First-principles data

Crystal, Symmetry, Theory, Colour CIELAB (L*), Colour CIELAB (a*), Colour CIELAB (b*), Colour CIELAB (C*)
Ca3Cu2Au4, C2/m, DFT-r2SCAN, 81, -5, 7, 9